DFT results

Formula  Space group  Case  Functional  Result
Li3Te  Pm-3m  on the lattice of Ag3Te  DFT (LDA)  calculated band-gap energy 0.00 eV
Hf2Sn3S10  P-3m1  -  optPBE-vdW  formation energy from the elements -1.01 eV/atom